Simulation summary

## α-cristobalite SiO2(101) with 4.9 single silanols per nm², C atom (in C5H5O3Ru; bonded to H, 2 C and Ru; one of 3 alike) of the adsorbed product of the step O-Ru(C5H5)* + O3 → O-Ru(C5H5O3)* (earlier: RuCp2 binds at O-H and loses Cp as CpH), coverage 0.61 per nm²
PBEsol ΔSCF on r²SCAN+rVV10 geometries results
remark: its lab check passed, but had no case like this; the product may have lower forms
binding energy E_b of the carbon 1s level with respect to the vacuum level of the surface without adsorbates (calibrated to one measured line): 290.31 eV

## initially bare Si(100), with buckled dimers (p(2×2)), after adding 13.5 F per nm², one impact of a neutral 25 eV H atom, incident along the normal, aimed at a point 0.1 Å from the highest Si atom, on a line that passes 1.30 Å from F 0.8 Å above the top and 1.50 Å from F 0.6 Å above the top, slab at 0 K, at the moment of the greatest force on the projectile
PBEsol on r²SCAN geometries results
remark: not checked against measurements; the pseudopotentials make the closest collision's repulsion too low; one trajectory, not a mean
potential energy with respect to the substrate at rest and the projectile at infinite separation: 23.97 eV

## hydroxylated m-HfO2(001) with 7.6 bridging OH/nm², band of the rock of CH3 bonded to Si (the 3rd highest in wavenumber of 3 such; one mode per cell) at the reacting site after the step O-H* + SiMe3(NMe2) → O-SiMe3* + HNMe2, 1.1 nm² surface cell
rev-vdW-DF2 results
remark: such values missed their lab check in r2SCAN+rVV10; the product may have lower forms
ω_harm: 658 1/cm

## F-decorated (11-24)[1-100] symmetric tilt grain boundary in hcp Ru, substitutional (Ru replaced), solute loading 1.55 atoms per nm²
PBEsol + Landauer transport results
remark: the same calculation in r2SCAN missed its lab check on pure metals' clean boundaries; may not be converged
added area-specific resistance vs. the undoped boundary: 0.032 fΩ m²
areal resistance: 0.773 fΩ m²
mean electron reflection probability: 57.6 %
ballistic Landauer conductance per unit area: 0.7447 ×10¹⁵ S/m²

## reaction Rh(MeCp)(chd)* → Rh(cyclo[CH2CHCHCHCHCH])(MeCp)* + H* on Rh(211) precovered with 1.7 (MeCp) per nm², 1.78 nm² cell, chd: 1,3-cyclohexadiene
harmonic transition-state theory on RPBE//rev-vdW-DF2 results
remark: an adsorbed state may be short-lived; the layer has a lower arrangement that the search missed; the barrier may be too high, as the path starts above the reactants' lowest state; the saddle has no imaginary mode on a rigid slab; DFT didn't follow the whole path; may be too fast, as any rise to the separated fragments isn't counted; the reactant is unbound in this method, so this means little
lg(k_fwd/s⁻¹) at 200 °C: -8.5
lg(k_fwd/s⁻¹) at 300 °C: -5.0
lg(k_fwd/s⁻¹) at 400 °C: -2.5